[DFT-HSE06] ZnInGaTeS3 (P1): theoretical energy band gap = 2.43 eV
[r2SCAN+rVV10] CsCuSeBr₆ (No. 5): theoretical energy band gap = 0.95 eV
[DFT-HSE06] SrRuN₃ (No. 10): theoretical energy band gap = 0.00 eV
[r2SCAN+rVV10] Sr₂Eu₂Bi₂O (No. 139): theoretical energy band gap = 0.00 eV